formula  space group  case  method  remark  result
Al8Ir  I4/mmm, tetragonal  pressurized to 5 GPa  r2SCAN  -  D(E) averaged from about 0.2 eV below to about 0.2 eV above EF 0.403 states/eV per atom
Cd5HgS4Se2  P3m1, trigonal  -  Stillinger-Weber (force field)  -  B0 59 GPa
Co4Mn3Si  P4/mmm, tetragonal  -  SOGGA  -  formation energy -0.23 eV/atom
Br2Cl4SeTl2  I4/mmm, tetragonal  biaxial ε∥ = -3%, (001) plane  HSE06  -  computed Eg 2.96 eV
ordered TaW4.5Mo0.5  P-3m1, trigonal  biaxial ε∥ = +1.6%, (11-20) plane  PBEsol  -  computed Eg 0.00 eV
Ca2Pt2Zn  Immm, orthorhombic  -  r2SCAN  -  formation energy -0.95 eV/atom
CaZnTi4O8  Amm2  -  r2SCAN+D3(BJ)  -  formation energy -2.98 eV/atom
BiCuSn  R-3m, rhombohedral  pressurized to 1.5 GPa  PBEsol  -  computed Eg 0.00 eV
NbTi2S2Se4  P3m1  -  rev-vdW-DF2  -  average volume per atom 21.4 Å3/atom
CoFe3Si4  R3, rhombohedral  biaxial ε∥ = +2.4%, (0001) plane  r2SCAN  doubtful  strain energy 16.48 meV per atom; mean in-plane stress σ∥ (positive = tensile) 9.786 GPa
TiCu4Cd  F-43m  -  MACE-MPA-0 (machine-learned potential)  without LO-TO splitting  maximum zone-center phonon frequency (no LO-TO splitting) 297 cm^-1
Y3ScGeBiS2  Pm  -  HSE06  -  D(E) averaged from about 0.2 eV below to about 0.2 eV above EF 0.245 states/eV per atom